DFT results

PBEsol gives Pb3SnS4 (R-3m) (+2.4% biaxial strain in the (0001) plane, other dimensions held) a strain energy of 11.34 meV atom⁻¹ and an avg. in-plane stress (+ = tension) of 2.871 GPa.
GFN1-xTB (tight binding) predicts that Co3Si (P63/mmc) (+1.2% uniaxial strain along [0001]) has a strain energy of 1.785 meV atom⁻¹ and a tension-positive uniaxial stress of 3.561 GPa.
PBEsol predicts that LaInTe2 (R3m) (uniaxial [11-20] strain of -2%) has a strain energy of 1.287 meV atom⁻¹ and a tension-positive uniaxial stress of -0.583 GPa.
PBEsol gives ordered Si0.5Sn0.5 (Imm2) (uniaxial [001] strain of -4.5%) a strain energy of 12.02 meV atom⁻¹ and a tension-positive uniaxial stress of -2.825 GPa.
r²SCAN predicts that LaHS2 (P21/m) (-3% uniaxial strain along [100], other dimensions held) has a strain energy of 5.835 meV atom⁻¹ and a tension-positive uniaxial stress of -2.855 GPa.
PBEsol gives ordered Ge0.5Si0.5C (P-4m2) (+1.2% equibiaxial strain in (001)) a strain energy of 3.786 meV atom⁻¹ and an avg. in-plane stress (+ = tension) of 4.558 GPa.
r²SCAN predicts that K4ZnSb2 (R-3m) ((10-10) biaxial strain, ε∥ = +2%, ε⊥ = 0) has a strain energy of 3.649 meV atom⁻¹ and an avg. in-plane stress (+ = tension) of 0.651 GPa.
MACE-MPA-0 (machine-learned potential) predicts that Rb2TlInO4 (P2/m) (+2% biaxial strain in the (010) plane) has a strain energy of 4.747 meV atom⁻¹ and an avg. in-plane stress (+ = tension) of 2.198 GPa.
rVV10 predicts that As2Se3 (C2/m) (uniaxial [100] strain of +3%) has a strain energy of 2.324 meV atom⁻¹ and a tension-positive uniaxial stress of 0.906 GPa.
LDA predicts that wurtzite AlN (P63mc) (-1% uniaxial strain along [0001]) has a strain energy of 1.036 meV atom⁻¹ and a tension-positive uniaxial stress of -3.228 GPa.
r²SCAN gives CuCNS (P63mc) (+1.8% shear strain between [0001] and [1-100]) a strain energy of 0.140 meV atom⁻¹ and a shear component of the stress tensor of 0.147 GPa.
r²SCAN predicts that NaIrTe2 (P6_3/mmc) (-1.5% equibiaxial strain in (0001)) has a strain energy of 5.126 meV atom⁻¹ and an avg. in-plane stress (+ = tension) of -2.122 GPa.